First-principles data

Q: What does r²SCAN+D4 give for Ga3InSe2Te2 (space group P3m1) (remark: doubtful)?
A: The mean electron mass is 0.12 electron masses.

Task: estimate the r²SCAN+rVV10 result for GaGe2S5Sb (space group P3m1) (remark: doubtful: the gap is so narrow that the bands may be inverted).
Answer: mean electron mass 0.27 electron masses